Computed values

crystal  case  functional  remark  distance between the attacked Si and the attacking H of the molecule [Å]
p-OSG (SiCOH) with 2 CH3 per 3 Si (cell composition Si27C18O45H54)  reaction Si-CH3 + H2 → Si-H + CH4 of one molecule with one Si-CH3 bond, at one 1.84 Å bond picked for a low transition state, with the attacked Si bonded to 3 O and 1 C, and the leaving C to 3 H and 1 Si at angles of 109°, 111° and 112° to the bond, in the product  r2SCAN+rVV10  the glass is a bond-switching model  1.47
fluorosilicate glass (SiOF) with 7% F (modelled as Si36F8O68)  reaction Si-F + H2 → Si-H + HF of one molecule with one Si-F bond, at one 1.58 Å bond picked as typical, with the attacked Si bonded to F at 1.58, O at 1.60, O at 1.61 and O at 1.61 Å, and the leaving F to 1 Si, in the product  r2SCAN+rVV10  the glass is a bond-switching model  1.46